Simulation summary

Within r2SCAN+rVV10//rev-vdW-DF2, adsorbed Ir(CH$_{3}$C(O)CHC(CH$_{2}$)O) on Ir(100) (remark: the same calculation in rev-vdW-DF2 missed its lab check) is found to have a formation energy ΔE$_{f}$ with respect to solid iridium and gaseous CH$_{4}$, H$_{2}$O and H$_{2}$ of 4.79 eV.